With r2SCAN, from the Fermi surface, we obtain for HfNi₄Cu (R3m) an average Drude plasma frequency of 3.00 eV.
With r²SCAN, we obtain for the (211) surface of Ca₄Ir₇As₆ (Im3̄m) a surface energy of 1.17 J m-2.
With HSE06, we obtain for Sn₂(OH)Cl₂F₃ (P1) a computed smallest direct band-gap energy E_g,dir of 4.37 eV.
With the study of a defect (r2SCAN+rVV10, against HSE06's band edges), we obtain for Hᵢ in PdSeS (P2₁/c) an E_f(defect) at E_F = (E_V + E_C)/2 for the most favorable chemical potentials of 1.34 eV.
With r2SCAN+rVV10, we obtain for Cs₂AuN₃ (P4/mbm) a magnetization M of 0.00 μB/atom.
With r²SCAN, we obtain for Ba₂Sr₄C₉ (C2/m) a shear modulus G of 23 GPa and an elastic modulus (E) of 61 GPa.
With DD-r2SCANH with spin-orbit coupling, we obtain for BaCaBe₄N₄ (P4/nbm) an excess of the smallest direct bandgap over the fundamental bandgap at the DD-r2SCANH level of 0.04 eV.
With r²SCAN, we obtain for Ni₃InSnS₂ (P2/m) a formation enthalpy of -0.43 eV per atom.
Calculations on Sb(Te) in AlTeI (Pnma) with the study of a defect (r2SCAN+rVV10, against HSE06's band edges) yield an E_f(defect) at E_F = (E_V + E_C)/2 for the most favorable chemical potentials of 0.79 eV.
With the RPA on formation and cohesion (on r2SCAN's orbitals), we obtain for Y3ThN4 (Pm-3m) a formation energy from exact exchange plus RPA correlation (EXX+RPA) of -1.79 eV per atom.
Calculations on Ca₄Ga₇AlO₁₆ (Pm) with HSE06 yield a computed electronic band gap E_g with SOC included of 5.35 eV.
Calculations on NaGdGe₂₈Te₆Se₂₄ (Pm) with r²SCAN (remark: the magnetic order is undecided) yield a magnetization M of 0.12 μB/atom.